Computed values

ωB97X-D3(BJ) gives gaseous SnCl4(PMe3)⁺ (doublet, in loosely held pieces, cation of: tetrachloro(trimethylphosphine)tin) a minimum Sn-Cl distance of 2.246 angstrom and a tin–phosphorus distance of 3.562 angstrom.

ωB97X-D3(BJ) predicts that gaseous SnCl3(NEt2)⁻ (doublet, anion of: trichloro(diethylamido)tin) has a shortest centre–ligand Sn–Cl bond distance of 2.396 angstrom, a max. central atom-ligand distance d(Sn-Cl) of 2.524 angstrom, a tin–nitrogen distance of 2.061 angstrom, a smallest Cl–Sn–Cl bond angle of 99 deg, a largest Cl–Sn–Cl bond angle of 153 deg and a Cl-Sn-N bond angle (min.) of 97 deg.

PBE0-D3(BJ) gives gaseous SnCl2(OMe2) a shortest center-to-ligand Sn-Cl distance of 2.397 angstrom, a longest Sn–Cl coordination distance at the Sn center of 2.411 angstrom, a Sn-O bond length (central atom to ligand) of 2.381 angstrom, an IAO net atomic charge on the central tin atom of 0.75 e and a q_Bader(Sn), central atom of 1.25 e.

ωB97X-D3(BJ) predicts that gaseous SnCl3(NHMe)⁻ (doublet, anion of: trichloro(methylamido)tin) has a shortest centre–ligand Sn–Cl bond distance of 2.423 angstrom, a max. central atom-ligand distance d(Sn-Cl) of 2.517 angstrom, a tin–nitrogen distance of 2.034 angstrom, a smallest Cl–Sn–Cl bond angle of 101 deg, a largest Cl–Sn–Cl bond angle of 154 deg and a Cl-Sn-N bond angle (min.) of 92 deg.

ωB97X-D3(BJ) predicts that gaseous SnCl4(NMe3) (name: tetrachloro(trimethylamine)tin) has a shortest centre–ligand Sn–Cl bond distance of 2.322 angstrom, a max. central atom-ligand distance d(Sn-Cl) of 2.331 angstrom, a tin–nitrogen distance of 2.364 angstrom, a smallest Cl–Sn–Cl bond angle of 94 deg, a largest Cl–Sn–Cl bond angle of 120 deg and a Cl-Sn-N bond angle (min.) of 85 deg.

ωB97X-D3(BJ) gives gaseous SnCl3(OSiMe3)⁻ (doublet, anion of: trichloro(trimethylsiloxo)tin) a shortest centre–ligand Sn–Cl bond distance of 2.402 angstrom, a max. central atom-ligand distance d(Sn-Cl) of 2.516 angstrom, a tin–oxygen distance of 1.967 angstrom, a smallest Cl–Sn–Cl bond angle of 102 deg, a largest Cl–Sn–Cl bond angle of 150 deg and a Cl-Sn-O bond angle (min.) of 95 deg.

ωB97X-D3(BJ) gives gaseous SnCl3(O2CH) (name: trichloro(formato)tin) a shortest centre–ligand Sn–Cl bond distance of 2.278 angstrom, a max. central atom-ligand distance d(Sn-Cl) of 2.293 angstrom, a shortest centre–ligand Sn–O bond distance of 2.084 angstrom, a max. central atom-ligand distance d(Sn-O) of 2.321 angstrom, a smallest Cl–Sn–Cl bond angle of 104 deg and a largest Cl–Sn–Cl bond angle of 117 deg.

ωB97X-D3(BJ) gives gaseous SnCl3(dmae)⁺ (doublet, rearranged, cation of: trichloro(2-dimethylaminoethoxo)tin) a minimum Sn-Cl distance of 2.254 angstrom, a tin–oxygen distance of 1.959 angstrom and a tin–nitrogen distance of 4.362 angstrom.

PBE0-D3(BJ) predicts that gaseous SnCl3(acac) (acac: acetylacetonato) has a shortest center-to-ligand Sn-Cl distance of 2.311 angstrom, a longest Sn–Cl coordination distance at the Sn center of 2.334 angstrom, a shortest center-to-ligand Sn-O distance of 2.052 angstrom, a longest Sn–O coordination distance at the Sn center of 2.122 angstrom, an IAO net atomic charge on the central tin atom of 1.47 e and a q_Bader(Sn), central atom of 2.27 e.

ωB97X-D3(BJ) predicts that gaseous SnCl3(NMe2)⁻ (doublet, anion of: trichloro(dimethylamido)tin) has a shortest centre–ligand Sn–Cl bond distance of 2.474 angstrom, a max. central atom-ligand distance d(Sn-Cl) of 2.501 angstrom, a tin–nitrogen distance of 2.048 angstrom, a smallest Cl–Sn–Cl bond angle of 112 deg, a largest Cl–Sn–Cl bond angle of 131 deg and a Cl-Sn-N bond angle (min.) of 96 deg.

ωB97X-D3(BJ) predicts that gaseous SnCl3(NEtMe)⁻ (doublet, anion of: trichloro(ethylmethylamido)tin) has a shortest centre–ligand Sn–Cl bond distance of 2.485 angstrom, a max. central atom-ligand distance d(Sn-Cl) of 2.498 angstrom, a tin–nitrogen distance of 2.046 angstrom, a smallest Cl–Sn–Cl bond angle of 115 deg, a largest Cl–Sn–Cl bond angle of 123 deg and a Cl–Sn–N interatomic angle of 96 deg.

PBE0-D3(BJ) predicts that gaseous SnCl3(NiPr2) has a shortest center-to-ligand Sn-Cl distance of 2.308 angstrom, a longest Sn–Cl coordination distance at the Sn center of 2.323 angstrom, a Sn-N bond length (central atom to ligand) of 1.987 angstrom, an IAO net atomic charge on the central tin atom of 1.32 e and a q_Bader(Sn), central atom of 2.08 e.

ωB97X-D3(BJ) gives gaseous SnCl3(OEt)⁺ (doublet, cation of: trichloro(ethoxo)tin) (remark: the ion is at best metastable) a shortest centre–ligand Sn–Cl bond distance of 2.235 angstrom, a max. central atom-ligand distance d(Sn-Cl) of 2.251 angstrom, a tin–oxygen distance of 2.116 angstrom, a smallest Cl–Sn–Cl bond angle of 115 deg, a largest Cl–Sn–Cl bond angle of 119 deg and a Cl-Sn-O bond angle (min.) of 99 deg.

ωB97X-D3(BJ) predicts that gaseous SnCl3(OMe)⁺ (doublet, cation of: trichloro(methoxo)tin) has a shortest centre–ligand Sn–Cl bond distance of 2.234 angstrom, a max. central atom-ligand distance d(Sn-Cl) of 2.244 angstrom, a tin–oxygen distance of 2.161 angstrom, a smallest Cl–Sn–Cl bond angle of 117 deg, a largest Cl–Sn–Cl bond angle of 119 deg and a Cl-Sn-O bond angle (min.) of 98 deg.

ωB97X-D3(BJ) gives gaseous SnCl3(O2CH)⁻ (doublet, anion of: trichloro(formato)tin) a shortest centre–ligand Sn–Cl bond distance of 2.392 angstrom, a max. central atom-ligand distance d(Sn-Cl) of 2.478 angstrom, a shortest centre–ligand Sn–O bond distance of 2.092 angstrom, a max. central atom-ligand distance d(Sn-O) of 2.762 angstrom, a smallest Cl–Sn–Cl bond angle of 99 deg and a largest Cl–Sn–Cl bond angle of 160 deg.

ωB97X-D3(BJ) gives gaseous SnCl4(NMe3)⁻ (doublet, anion of: tetrachloro(trimethylamine)tin) a shortest centre–ligand Sn–Cl bond distance of 2.405 angstrom, a max. central atom-ligand distance d(Sn-Cl) of 2.533 angstrom, a tin–nitrogen distance of 2.683 angstrom, a smallest Cl–Sn–Cl bond angle of 96 deg, a largest Cl–Sn–Cl bond angle of 150 deg and a Cl-Sn-N bond angle (min.) of 82 deg.

PBE0-D3(BJ) gives gaseous SnCl3(NHMe) a shortest center-to-ligand Sn-Cl distance of 2.299 angstrom, a longest Sn–Cl coordination distance at the Sn center of 2.316 angstrom, a Sn-N bond length (central atom to ligand) of 1.993 angstrom, an IAO net atomic charge on the central tin atom of 1.36 e and a q_Bader(Sn), central atom of 2.09 e.